DFT results

Calculations on rocksaline MgWN2 with PBEsol yield a mean atomic volume of 9.6 Å³/atom.

With r2SCAN, we obtain for Sr3LaRuZnO8 (Amm2, no. 38) (biaxially strained by -0.8% in the (100) plane) a mean atomic volume of 13.8 Å³/atom.

Calculations on LaRuC2 (Cmcm, no. 63) with r2SCAN yield a mean atomic volume of 14.3 Å³/atom.

With PBEsol, we obtain for TiV2NiSi2 (R-3m, no. 166) (biaxially strained by -4.5% in the (0001) plane) a mean atomic volume of 14.7 Å³/atom.

With MACE-MPA-0 (machine-learned potential), we obtain for L12 CrPd3 (Pm-3m) (-0.8% biaxial strain in the (001) plane) a mean atomic volume of 15.0 Å³/atom.

With PBEsol, we obtain for AgCdAlTe3 (Cm, no. 8) (biaxially strained by +1.6% in the (001) plane) a mean atomic volume of 31.8 Å³/atom.

With EAM (force field), we obtain for FeCo3Pd4Ni6 (Pm, no. 6) a mean atomic volume of 12.3 Å³/atom.

With r²SCAN+D4, we obtain for Ga3PAs2 (Immm, no. 71) a mean atomic volume of 17.9 Å³/atom.

Calculations on Co2TaSi2 (I4/mmm, no. 139) (biaxially strained by -1.2% in the (100) plane) with r2SCAN yield a mean atomic volume of 12.3 Å³/atom.

With r2SCAN, we obtain for AuCo2Sn2 (Pmma, no. 51) a mean atomic volume of 16.5 Å³/atom.

With PBEsol, we obtain for Fe4P5O13 (P-1, no. 2) (remark: not the ground state; doubtful: the cells may be in different spin or electronic states, so their differences needn't come from the stated change) a mean atomic volume of 12.8 Å³/atom.

Calculations on GaB2Sb3 (Imm2) with PET-MAD-S 1.6 (machine-learned potential) yield a mean atomic volume of 21.1 Å³/atom.

With optPBE-vdW, we obtain for W2Cu (P63/mmc) a mean atomic volume of 14.8 Å³/atom.

Calculations on WTaCo8Al2 (P3m1, no. 156) with r2SCAN (remark: doubtful) yield a mean atomic volume of 12.2 Å³/atom.

Calculations on SiH4 (C2/c, no. 15) (under an applied pressure of 2 GPa) with r²SCAN+D3(BJ) (remark: doubtful: two programs disagree under rev-vdW-DF2) yield a mean atomic volume of 9.8 Å³/atom.

With PBEsol, we obtain for Ag3Pd2Sn (C2, no. 5) a mean atomic volume of 16.6 Å³/atom.

With PBEsol, we obtain for AgScSe2 (P3m1, no. 156) a mean atomic volume of 23.0 Å³/atom.

Calculations on MgCd7S4Se4 (P3m1, no. 156) with PBEsol yield a mean atomic volume of 26.2 Å³/atom.

With PBEsol, we obtain for FePd6Co (P4/mmm, no. 123) a mean atomic volume of 13.8 Å³/atom.

Calculations on Ag2SrO2 (P-3m1) with BLYP yield a mean atomic volume of 17.4 Å³/atom.

Calculations on PbAl2HfO6 (Amm2, no. 38) with vdW-DF-cx yield a mean atomic volume of 11.2 Å³/atom.

Calculations on La2Cu2Au3 (C2/m, no. 12) (under an applied pressure of 1 GPa) with SG4 yield a mean atomic volume of 19.9 Å³/atom.

With r2SCAN, we obtain for Sc4InGa2N7 (R-3m, no. 166) (under an applied pressure of 4.5 GPa) a mean atomic volume of 10.8 Å³/atom.

Calculations on Ba2TiTaO6 (Fm-3m) (at 4.5 GPa) with WC yield a mean atomic volume of 12.9 Å³/atom.

With r2SCAN, we obtain for Zn2Si2PSb2As (C2, no. 5) (biaxially strained by +3% in the (001) plane) a mean atomic volume of 24.6 Å³/atom.

Calculations on SnSb2O6 (C2/c) with SOGGA11 yield a mean atomic volume of 13.3 Å³/atom.

With r2SCAN, we obtain for Mn2CoSn (F-43m, no. 216) (under an applied pressure of 20 GPa) a mean atomic volume of 13.1 Å³/atom.

Calculations on LaInS2 (R-3m, no. 166) (biaxially strained by +1.5% in the (0001) plane) with r2SCAN yield a mean atomic volume of 29.5 Å³/atom.

Calculations on CaLa2Zn6 (P6/mmm, no. 191) (+0.75% uniaxial strain parallel to [0001]) with PET-OMat-S (machine-learned potential) yield a mean atomic volume of 22.9 Å³/atom.

With PBEsol, we obtain for Ti3VRu2Si4 (Amm2) (+3% uniaxial strain along [010]) a mean atomic volume of 14.1 Å³/atom.

Calculations on CsRb2CdF5 (Immm, no. 71) (biaxially strained by -2.25% in the (100) plane) with PET-OMat-S+D3(BJ) (machine-learned potential) yield a mean atomic volume of 20.8 Å³/atom.

Calculations on TiMoWO9 (P4mm, no. 99) with HSE06 yield a mean atomic volume of 14.0 Å³/atom.